Simulation summary

Formula	Case	Functional	Remark	Result
model ruthenium native oxide, disordered RuO₂ on Ru(0001), OH density 3.8 per nm²	reaction O-H* + Mo(NMe2)4 → O-Mo(NMe2)3* + HNMe2 (Mo(NMe2)4 = tetrakis(dimethylamido)molybdenum), A = 1.57 nm², P = 10 Pa	transition-state theory on r²SCAN+rVV10	this method missed its lab check on sticking probabilities; a lower path may exist; includes a change of the surface's moments; includes a rearrangement of the surface; one patch of a glass that a learned potential made	Arrhenius activation energy referenced to the adsorbed state at 250 °C 0.06 eV; log10 of the frequency factor for reaction of the adsorbed molecule in s⁻¹ at 250 °C 13.1; decadic logarithm of the rate coefficient in s⁻¹ for reaction out of the adsorbed state at 250 °C 12.5
clean platinum (111) surface	reaction C5H7O2* + H2 → Hacac + H* at a full inhibitor layer of acetylacetone (enol) (bound by Hacac → C5H7O2* + ½ H2; 2.4 per nm²), A = 1.67 nm², P = 10 Pa	transition-state theory on rev-vdW-DF2//r²SCAN+rVV10	r2SCAN+rVV10 missed its lab check on layers' densities and losses; the saddle may be that of another motion	Arrhenius activation energy referenced to the adsorbed state at 250 °C 0.38 eV; decadic logarithm of the rate coefficient in s⁻¹ for reaction out of the adsorbed state at 250 °C 6.9; log kb (base 10, backward reaction, s⁻¹) at 250 °C 6.1; log10 of the reaction probability at 250 °C -5.3
clean (100)-oriented TiN surface	reaction LaCp3 → La(C5H5)2* + C5H5* (LaCp3 = tris(cyclopentadienyl)lanthanum), A = 1.16 nm², P = 10 Pa	transition-state theory on rev-vdW-DF2//r²SCAN+rVV10	this method missed its lab check on sticking probabilities; crowded by its periodic images; the path was followed in a higher electronic state; the product can fall back, so it assumes a further step that takes 1 s; with estimated vibrations	log₁₀ of the net reaction rate per surface site (s⁻¹) at 150 °C, side reactions ignored -5.1; log₁₀ of the net reaction rate per surface site (s⁻¹) at 250 °C, side reactions ignored -6.9; log₁₀ of the net reaction rate per surface site (s⁻¹) at 350 °C, side reactions ignored -8.0; log₁₀ of the net reaction rate per surface site (s⁻¹) at 450 °C, side reactions ignored -8.8
amorphous Al2O3 with 7.2 OH per nm², carrying the product of O-H* + Ru(acac)2(CO)2 → O-Ru(acac)(CO)2* + Hacac	reaction Ru(acac)(CO)2* + H2 → RuH(CO)2* + Hacac, 2.22 nm² supercell	r²SCAN+rVV10	one patch of a glass that a learned potential made; the slab has a lower form	dTS(H–O) of the bond formed in the reaction 1.25 Å; dTS(Ru–H) of the bond formed in the reaction 1.70 Å; transition-state distance of the cleaved H-H bond 1.11 Å; Ru-O interatomic distance at the TS geometry (shorter of two bonds broken in the reaction) 2.13 Å; longer of the two scissile Ru–O bond lengths in the TS geometry 2.30 Å; minimum possible magnitude of the transition state's imaginary frequency 1109 1/cm